First-principles data

According to LDA (VWN), PbMg3S2Se2 (Cmm2) (on the lattice of CdMg3S2Se2) has a calculated direct gap Eg,dir of 1.623 eV.
At the DFT (PBEsol) level, Hg6 S2 Se1 Te3 (P31m) (fixed Cd₆SeS₂Te₃ cell) shows a mean NN distance of 2.614 angstrom and a mean distance between the mercury site and the 4 closest atoms of 2.690 angstrom.
According to PET-OMat-S (machine-learned potential), Al1 Ga3 N4 (P3m1) (biaxial ε∥ = +0.5%, (10-10) plane) has a strain energy Es of 0.684 meV per atom and an avg. in-plane stress (+ = tension) of 1.892 GPa.
At the PBE+D3(BJ) level, Al4 As2 P1 Sb1 (Pmm2) (+1% strain along [001], no Poisson relaxation) shows a calculated direct gap Eg,dir of 0.962 eV.